1. InGaZnO₄ (amorphous, quench rate = 270 K/ps), O atom (bonded to 2 In and 1 Ga; 2.74 Å from the defect) at an O vacancy (charge 0; the missing O was bonded to 2 In and 1 Ga; nearest metals Ga at 1.6 Å, In at 1.7 Å, In at 2.5 Å, In at 3.5 Å and In at 3.5 Å): r²SCAN (remark: not checked against measurements; a learned potential made the glass; with the core hole its sign may differ) O 1s binding energy shift in the initial-state approximation, relative to the O mean in the pristine film -0.18 eV, O 1s binding energy shift in the initial-state approximation, relative to the same atom without the defect 0.13 eV